DFT results

Q: What does r2SCAN+rVV10 give for PbBi15Mg8Te32 (Cm)?
A: The volume per atom is 32.4 Å³/atom.